Simulation summary

AgVF5 (space group C2/c); r²SCAN+U shifted to the HSE06 gap; computed absorption onset relative to the band gap 0.05 eV; threshold energy for direct absorption of 10 per micrometer 2.77 eV; direct absorption coefficient at 589 nm 0.00 per μm; limiting efficiency of a 0.5-micrometre-thick solar cell based on the direct absorption spectrum 12.9 %
C6H10Ag2I2N2S2 (space group P-1); r²SCAN+rVV10; energy above the convex hull 181 meV/atom; atomisation energy per atom 4.05 eV/atom; crystallographic density D_x 3.36 g/cm³; formation enthalpy with spin-orbit coupling -0.110 eV/atom